Computed values

formula, system, functional, remark, quadrupole coupling C_Q of ¹⁷O [MHz]
low-density amorphous InGaZnO4 (4.75 g/cm³), "O atom (bonded to 2 In, 1 Ga and 1 Zn; to 2 In and 1 Zn without the defect; 3.03 Å from the defect) at interstitial H (charge -1; as a hydroxyl; nearest metals Zn at 2.4 Å, In at 2.7 Å, Ga at 3.0 Å, Zn at 3.4 Å and Zn at 4.0 Å)", HSE06 on r2SCAN geometries, "such values missed their lab check; a learned potential made the glass; metals trap two of the electrons, and in HSE06 such forms are almost never as stable as charge +1; includes a lasting rearrangement of the glass", 3.93